Calculated properties

LC-ωPBE-D3(BJ)/SMD//B3LYP-D4 predicts that H3PO4-assisted hydrolysis of the Ge–Si bond in the SiGe cluster model Ge(SiH3)(OH)2-SiH3 in aqueous solution (explicit solvation by 3 extra waters, 1 molar etchant, direct channel, not via an adduct) (remark: this method missed its lab check; the change with temperature is unreliable; a lower path may exist; ωB97M-V's barriers for Ge and SiGe are far above those from measured etch rates) has a common logarithm of the transition-state theory (TST) rate per bond per second in 1 molar etchant at 80 °C of -16.3 and a common logarithm of the transition-state theory (TST) rate per bond per second in 1 molar etchant at 160 °C of -13.0. RPBE on rescaled rev-vdW-DF2 geometries gives an interstitial nitrogen impurity just beneath the (111) face of molybdenum (N: 1.9 at./nm², strongest-binding site ≤ 2.15 Å deep) (remark: the same calculation in rev-vdW-DF2 missed its lab check on pure metals) an incorporation energy of N with μ_N = E(NH3) − 3/2 E(H2) (gas-phase molecules, negative when exothermic) of 1.49 eV and an energy with respect to surface-adsorbed N of 1.77 eV. LDA on PBEsol geometries gives random vacancies on the C sublattice of WC (space group P-6m2, No. 187) (c = 2.9/100 per lattice site, or 6% relative to C sites only) a density of states at the Fermi level of 0.22 states/(eV atom). GGA-PBEsol gives Li2CdGe (space group Fm-3m, No. 225) (r2SCAN-relaxed structure) (remark: the lattice has imaginary phonons at 295 K in one or more functionals) a ballistic-limit conductance per cross-sectional area, current crossing the (001) plane of 0.624 ×10¹⁵ S/m², a ballistic-limit conductance per cross-sectional area, current crossing the (110) plane of 0.685 ×10¹⁵ S/m² and a ballistic-limit conductance per cross-sectional area, current crossing the (111) plane of 0.692 ×10¹⁵ S/m².